- O-vacancy–2H complex near the interface of an orthorhombic Hf0.5Zr0.5O2(100) layer on amorphous SiO2, in the amorphous SiO2, 1.9 Å away from interface 1: HSE06 (remark: one site in one model; the defect moves or rebonds away from this site; a nearby site is lower; a lower state of another sort isn't counted; the passivant doesn't stay bonded at the defect; not checked against measurements) E_b relative to 2 free H atoms (positive if bound), at fixed charge q = +2 6.77 eV, binding energy (positive if bound) relative to 2 free H atoms (Fermi level at the VBM of orthorhombic Hf0.5Zr0.5O2) 10.60 eV
- inward diffusion of Cl at the Rh(110) surface, 1.6 Cl atoms/nm², from its most stable site on the surface to that 2.15 to 4.3 Å deep: RPBE + harmonic transition-state theory on rescaled rev-vdW-DF2 geometries and vibrations (remark: not checked against measurements; a lower route may have been missed) decadic logarithm of the 200 °C rate coefficient in s⁻¹ -69.8, decadic logarithm of the 300 °C rate coefficient in s⁻¹ -55.6, decadic logarithm of the 400 °C rate coefficient in s⁻¹ -45.6
- gaseous AlH3(CO), name: carbonyltrihydridoaluminium: G0W0@ωB97X-D3(BJ)//ωB97X-D3(BJ) (remark: not checked against measurements) negative of the energy of occupied level 2 relative to vacuum, counted from the highest, degenerate levels grouped 13.4 eV, negative of the energy of occupied level 3 relative to vacuum, counted from the highest, degenerate levels grouped 17.4 eV, negative of the energy of occupied level 4 relative to vacuum, counted from the highest, degenerate levels grouped 18.3 eV, negative of the energy of occupied level 5 relative to vacuum, counted from the highest, degenerate levels grouped 21.1 eV, negative of the energy of occupied level 6 relative to vacuum, counted from the highest, degenerate levels grouped 37.4 eV
- H interstitial near the Si2N2O–Si(001) interface, host a-Si2N2O, depth from interface 2: 0.1 Å, bonded neighbors: 1 N at q = +1, 1 Si at q = -1: HSE06 (remark: one site in one model; its depth differs with its charge) net spin magnetic moment in charge state -1 0.00 Bohr magnetons, d(H–Si), shortest bond of the H atom, q = -1 1.582 angstrom, atomic charge of H in the intrinsic atomic orbital basis, charge state -1 -0.23 e
- MgZnSe2 (magnesium zinc selenide) (No. 115), silicon at an interstitial site (Si_i), ordered alloy: HSE06 (remark: a lower state may be missing; a charge may not be stable; a further charge may be stable; this method missed its lab check) lower limit of the stable charge states -2 e
- AlP (F-43m), in shear on (111) along [1-10], other stresses relaxed: r2SCAN elastic strain energy per atom at a shear strain of 21% 109.0 meV per atom, elastic strain energy per atom at a shear strain of 24.5% 144.6 meV per atom, elastic strain energy per atom at a shear strain of 28% 183.3 meV per atom, elastic strain energy per atom at a shear strain of 31.5% 224.2 meV per atom, elastic strain energy per atom at a shear strain of 35% 266.3 meV per atom, elastic strain energy per atom at a shear strain of 38.5% 307.6 meV per atom
- self-trapped holes (a peroxide at charge +2) in amorphous In-Zn oxide (In:Zn = 5:1), around an O site at the top of the valence band, on atoms within a few Å, In neighbours originally at 2.16, 2.16, 2.25 and 2.49 Å, Fermi level at the CBM, referenced to the perfect film: HSE06 (remark: a learned potential made the glass; not checked against measurements, and a related check on crystals missed; a single hole may be bound too weakly; one site in one model) formation energy in charge state +1 1.35 eV
- substitutional C at a Si site of the coincidence interface joining Si-terminated CoSi2(111) to N-terminated wurtzite AlN(000-1), one impurity atom per 1.10 nm², near-coincidence match of 9:13 surface cells, in-plane rotation 13.9°, misfit accommodated by straining AlN 0.7% and 0.7%: r2SCAN (remark: not checked against measurements; an idealized interface, with no sites tried inside the AlN; may depend strongly on the coverage; the conductor would break within itself first; includes a transfer of charge that parted faces wouldn't have) ΔE_seg (substitutional site in bulk CoSi2 → AlN fracture surface, < 0 if bound) -2.97 eV
- a shorted capacitor of polar (Pca21) HfO2 (001) between Zr-ended ZrB2(0001) electrodes, 8 cation planes thick, AlB2-type ZrB2 strained to fit the film, abrupt single-domain model, polarization counted from cubic fluorite: PBEsol on r2SCAN+rVV10 geometries (remark: the same calculation in r2SCAN+rVV10 missed its lab check; includes any change in the interface's bonding) ΔΦ_B for electrons (P away from electrode − P toward electrode) 0.61 eV
- HfZrO4 (hafnium zirconium oxide) (No. 7), oxygen vacancy defect paired with a tungsten-on-hafnium substitution (Vac_O–W_Hf), polar orthorhombic phase, Hf and Zr in alternate (001) planes, charge +1, spin 1/2, on the O site with 2 Hf and 2 Zr at a mean 2.19 Å, about C1 symmetry, nucleus: Zr with 6 O at 2.03 to 2.34 Å, 3.35 Å from the atom with the most spin: DD-PBE0 on HSE06 geometries (remark: not checked against measurements; the sign means little, as η is near 1) quadrupole interaction constant eQV_zz/h for zirconium-91 -28.2 MHz
- bare CoSi2(111), ending in a Si-Co-Si trilayer, ordered monolayer of the thiol C6H6S (R-SH → RS* + ½ H2, R = phenyl): optB88-vdW on rev-vdW-DF2 geometries (remark: this kind of calculation missed its lab check) surface density that minimises the energy per molecule, of the two values 3.28 and 4.1 3.28 molecules/nm²
- substitutional Ta on the Ru site at the Σ3 (111)[1-10] symmetric tilt grain boundary of CsCl-type RuAl, areal solute density 1/0.62 nm⁻²: PBEsol (remark: not checked against measurements; the fracture surfaces are metastable) Δ(2γ_int) per solute atom in the Rice-Wang model, solute at its most stable site on either fracture surface (negative = embrittling) -1.49 eV
- HfN (Fm-3m), cleavage on the (111) plane, cut between atomic planes 1.31 Å apart, with N outermost on one side and Hf on the other: r2SCAN (remark: r2SCAN probably overstates the clean faces' magnetism) cohesive stress at a rigid separation of 1.05 Å 50.9 GPa, cohesive stress at a rigid separation of 1.4 Å 38.3 GPa, cohesive stress at a rigid separation of 1.9 Å 21.4 GPa, cohesive stress at a rigid separation of 2.6 Å 7.38 GPa, cohesive stress at a rigid separation of 3.6 Å 2.10 GPa
- 4H-SiC (P63mc), Pd on Si's site, 4H polytype, charge -2, spin 1, on the hexagonal site of Si, about C3v symmetry, nucleus: Si with 4 C at 1.83 to 1.90 Å, 3.07 Å from the atom with the most spin, mean of 6 alike: HSE06 (remark: the ground state is unsure; the isotropic part lacks core polarization) isotropic part of the ²⁹Si hyperfine tensor 1.98 MHz, axial component b of the ²⁹Si hyperfine tensor (A∥ = a + 2b) -0.25 MHz
- Ru(CO)4 adsorbed on Ru/Si-terminated CsCl-type RuSi(110) precovered with 5.1 Cl per nm², 0.97 nm² cell: RPBE//rev-vdW-DF2 (remark: the same calculation in rev-vdW-DF2 missed its lab check on clean surfaces; the layer rearranges into a higher form than its reference, and a lower one may exist; it may split as it lands) adsorption energy relative to that on the clean surface (positive = destabilized) 0.65 eV
- a-InGaZnO4 (6.9 OH/nm²), band of the Ga-O stretch of O bonded to Ga, In and Sn (mixed with the Sn-O stretch of O bonded to Ga, In and Sn; one mode per cell) at the reacting site before the step O-SnMe3* + H2O → O-SnMe2(OH)* + CH4 (earlier: SnMe4 binds at O-H and loses Me as CH4), cell area 1.2 nm²: PBEsol (remark: not checked against measurements; one small patch, and a learned potential made the glass; rough, from few k-points) total in-plane IR intensity per cell (both components added) 28 km/mol
- bimolecular surface reaction of Zn(C2H5)2F and WOF3 adsorbates to WO(C2H5)F3 and Zn(C2H5)F adsorbates on the (110) face of tungsten: harmonic transition-state theory on optB88-vdW//rev-vdW-DF2 (remark: the same calculation in rev-vdW-DF2 missed its lab check on barriers; an adsorbate has partly split; the path's real top is probably higher; only an estimate, as no saddle converged) log10 k_fwd (s⁻¹ per site, unit coverages) at 200 °C 3.0, log10 k_fwd (s⁻¹ per site, unit coverages) at 300 °C 4.7, log10 k_fwd (s⁻¹ per site, unit coverages) at 400 °C 5.8, log10 of the reverse rate constant in s⁻¹ at 300 °C, per site at unit coverages 6.3
- product adduct in the gas-phase ligand-exchange reaction of PtF6 with TiCl4 to give PtClF5 and TiCl3F, spin triplet: ωB97X-D3(BJ) Pt-F bond length (bond that breaks during the reaction) 3.65 angstrom, Mayer bond order (MBO) of the Pt–F bond cleaved during the reaction 0.00, Ti-Cl bond length (bond that breaks during the reaction) 3.95 angstrom, Mayer bond order (MBO) of the Ti–Cl bond cleaved during the reaction 0.00, distance between the Pt and Cl atoms that become bonded in the reaction 2.22 angstrom, Pt-Cl MBO (bond formed on reaction) 0.94
- ZrC (zirconium carbide) (No. 225), oxygen diffusing interstitially, ground state O on a C site with the C atom pushed out, 1 bar O2, dilute limit, no compound formation: PBEsol + harmonic transition-state theory on rescaled r2SCAN geometries and vibrations (remark: not checked against measurements; reaching this path from the most stable site may cost more; beyond the dilute limit, so only a formal value) log10 P (permeability in atoms/m/s, T = 100 °C) 2.4, log10 P (permeability in atoms/m/s, T = 400 °C) 9.3, log10 P (permeability in atoms/m/s, T = 800 °C) 12.6
- a shorted capacitor of wurtzite Al0.67Sc0.33N (0001) between Pt(111) electrodes, 8 cation planes thick, ordered alloy with zigzag chains of the rarer cation, fcc Pt strained to fit the film, single domain, with 1/3 F added for each outermost cation at its top interface, polarized toward the top interface, planes counted from the interface that the polarization points away from: r2SCAN+rVV10 (remark: not checked against measurements) out-of-plane polar displacement of cations relative to anions in cation layer 7 0.47 angstrom, out-of-plane polar displacement of cations relative to anions in cation layer 8 0.19 angstrom
- O diffusion along the Σ13 (510)[001] symmetric tilt grain boundary in fcc Cu: PBEsol (remark: the same calculation in r2SCAN missed its lab check) excess energy of O on a substitutional site over the most favorable O configuration there 0.25 eV, relative stability of the O interstitial (energy above the lowest-energy O state there) 0.00 eV
- baddeleyite (ZrO2), tantalum-on-zirconium substitution paired with a gallium-on-zirconium substitution (Ta_Zr–Ga_Zr), charge -1, spin 1/2, about C1 symmetry, nucleus: Ta with 7 O at 2.02 to 2.22 Å, part of the defect and with the most spin: DD-PBE0 on HSE06 geometries atomic spin population (Voronoi partitioning) 0.593 electrons
- TiSi (Pnma), Co on Ti's site, rich limits set by the pure elements or spontaneous vacancies, ignoring other compounds: r2SCAN (remark: not checked against measurements) defect formation energy of dissolved Co, Ti-rich chemical potentials, bulk Co reference 2.66 eV, defect formation energy of dissolved Co, Si-rich chemical potentials, bulk Co reference 1.05 eV
- hydroxylated wurtzite ZnO(0001) (5.6 bridging OH/nm²), surface Zn atom (bonded to 3 O, and to O of the adsorbate; 1.3 Å below the adsorbate-free surface's top heavy atom) beside the adsorbed product of the step O-ZnEt* + H2O2 → O-Zn(OEt)* + H2O (earlier: ZnEt2 binds at O-H and loses Et as C2H6), surface coverage 0.92 nm⁻²: r2SCAN ΔSCF on r2SCAN+rVV10 geometries (remark: its lab check passed, but had no case like this; the slab has an unscreened polarization field; the product may have lower forms) screening component of the substrate-referenced zinc 2p3/2 binding-energy shift 0.12 eV
- reaction SiH3CH3* → CH3* + SiH3* on Si-terminated IrSi(011) (axes b < a < c) precovered with 8.9 CH3 per nm², surface cell area 1.57 nm²: harmonic transition-state theory on rev-vdW-DF2 (remark: this method missed its lab check on clean surfaces' barriers; the layer has a lower arrangement that the search missed; the barrier may be too high, as the path starts above the reactants' lowest state; counts from the reactant's rearranged layer; the top may be too high, as its layer is in a higher form than the reactant's; the barrier may be too low, as DFT didn't follow the whole path) log10 of the reverse rate constant in s⁻¹ at 300 °C, per site at unit coverages -6.6, log10 of the reactive sticking coefficient at 300 °C, neglecting site blocking by the layer -25.3
- Si3H8* dissociation to SiH3SiHSiH3* + H* on the (111) face of Si-terminated NiSi2 carrying 5.2 CH2CHCH2 per nm², surface cell area 1.15 nm²: RPBE//rev-vdW-DF2 (remark: the layer has a lower arrangement that the search missed; the surface itself rearranges; the layer rearranges into a lower form than its reference; the search may have missed a lower arrangement of the layer; the barrier may be too low, as DFT didn't follow the whole path) transition-state energy relative to the gas-phase reactant 2.20 eV
- amorphous oxide of In and Zn in the atomic ratio 1:1, In atom (bonded to 6 O; 2.90 Å from the defect) at interstitial H (charge +1; as a hydroxyl; nearest metals Zn at 2.2 Å, In at 2.6 Å, In at 2.7 Å, In at 2.7 Å and In at 2.9 Å): HSE06 on r2SCAN geometries (remark: such values missed their lab check, which had only other elements; a learned potential made the glass; the sign means little, as η is near 1) ¹¹⁵In NMR quadrupolar coupling parameter C_Q 118 MHz
- CCHCHCHC adsorbed on the Ir (100) facet: rev-vdW-DF2 (remark: this method missed its lab check) ΔE_form (ref. CH4(g) and H2(g)) 4.29 eV
- RhSi (rhodium silicide) (No. 62), chlorine trapped by the silicon vacancy, Cl with 6 Rh and 2 Si neighbors: PBEsol on rescaled r2SCAN geometries (remark: not checked against measurements) binding energy E_b between the vacancy and the Cl interstitial (zero-point vibrations omitted, positive if binding is favourable) 5.05 eV, energy released when the vacancy captures an interstitial Cl atom (positive if exothermic, with r²SCAN zero-point correction) 5.05 eV
- hydrogen-passivated germanium (111) surface, reaction GeH3SiH3(g) + H* → GeH3* + SiH4(g) (exchange with a surface group; the molecule's Ge atom gives one of its own H atoms to the leaving group, and takes the surface's) at a surface Ge atom, 1.25 nm² surface cell: ωB97M-V//r2SCAN+rVV10 with a CCSD(T) cluster correction (remark: not checked against measurements) precursor-state adsorption energy before reaction (negative = bound) -0.29 eV, reaction energy from separated reactants to separated products -0.50 eV, energy of the adsorbed products relative to the separated reactants, before desorption -0.67 eV, desorption energy of the gaseous product 0.17 eV
- NbN (P-6m2), Li migration by the vacancy mechanism, on Nb's site, paired with a vacancy of Nb: optB86b-vdW on r2SCAN geometries (remark: not checked against measurements; activation energies built on it missed their lab check) migration barrier within the (001) plane 2.16 eV, upper-bound activation energy for migration in three dimensions 3.83 eV, E_saddle,max (solute hops) − E_min (solute–vacancy pair) 0.43 eV
- cleavage of the Sc-O bond in Sc(OH)2(H2O)-OSi(OH)3 (a model cluster for Sc silicate) by aqueous H3PO4, 1 M etchant, 3 more waters treated explicitly, bond from the metal to the incoming group forms first: PBE0-D3(BJ)/SMD//B3LYP-D4 (remark: this method missed its lab check; the change with temperature is unreliable; the metal has fewer neighbors than in many solids, so may react far more easily than its film; the metal may hold too few waters; ωB97M-V's barriers on metals are below measured ones; forms with a further bridge, which can be much lower, were left out) log10 of the per-bond transition state theory rate in s⁻¹ at 80 °C in 1 M etchant 5.7, log10 of the per-bond transition state theory rate in s⁻¹ at 160 °C in 1 M etchant 6.9